Ga on As's site next to a vacancy of As in zinc-blende GaAs (F-43m) (charge +2, spin 1/2, about Cs symmetry, nucleus: As with 4 Ga at 2.39 to 2.47 Å, 3.98 Å from the atom with the most spin, mean of 2 alike) was studied in r2SCAN on HSE06 geometries (remark: probably depends on the cell's size; the isotropic part lacks core polarization; in a test radical the isotropic part was over 25% off the all-electron value), where its isotropic ⁷⁵As hyperfine coupling a equals 10.0 MHz and its axial ⁷⁵As hyperfine coupling b (A∥ = a + 2b) equals 5.95 MHz.